crystal  space group  case  functional  DOS within ~0.2 eV of E$_{F}$ [states/eV per atom]  energy relative to the unstrained structure [meV atom⁻¹]  uniaxial normal stress (compression negative) [GPa]
S$_{3}$Sn$_{2}$Te  P3m1  -1.5% [1-100] uniaxial strain  rev-vdW-DF2  0.274  0.960  -0.874